At the BEEF-vdW level, BaCu2Se2 [Pnma] shows a 50th-percentile optical transition energy of 3.691 eV.
At the PBEsol level, MgC2 [P42/mnm] (-0.8% biaxial strain in the (001) plane) shows a 50th-percentile optical transition energy of 6.361 eV, an energy relative to the unstrained structure of 1.356 meV per atom and a mean biaxial stress (tension positive) of -1.981 GPa.